First-principles data

Calculations on Pnma CaSnO3(001) on Fd-3m Si(100), fit 4 with r²SCAN+rVV10 yield an interfacial work of separation of 2.21 J m⁻², a minimum atom–atom distance between film and substrate of 1.68 angstrom and an interface dipole potential of -1.20 eV.